Computed values

Compound & Space group & Case & Method & Remark & Result \\
\hline
Ba₂FeNbO₆ (BFN) & No. 123 & - & r2SCAN+rVV10 & not the ground state & electronic DOS in a window of about ±0.4 eV centered on the Fermi energy 0.135 states/eV per atom; spin polarization around the Fermi energy -51.67 %; largest on-site spin moment 3.824 Bohr magnetons \\
C15 Mo₂Zr & No. 227 & substitutional Hf on the Zr site, 1 in 8 & GGA-PBE & - & electronic DOS in a window of about ±0.4 eV centered on the Fermi energy 0.629 states/eV per atom \\
Cu₂Ni & No. 69 & - & GGA-PBE & - & electronic DOS in a window of about ±0.4 eV centered on the Fermi energy 0.717 states/eV per atom \\
Mo₂Nb₂S₅Se₃ & No. 156 & substitutional Sb on the Se site (site 3 of 3), 11.1% Sb & GFN1-xTB (tight binding) & - & electronic DOS in a window of about ±0.4 eV centered on the Fermi energy 0.633 states/eV per atom \\